| Crystal | Space group | Theory | Calculated band gap [eV] |
|---|---|---|---|
| Bi3O2Se3 | No. 139 | DFT-HSE06 | 0.89 |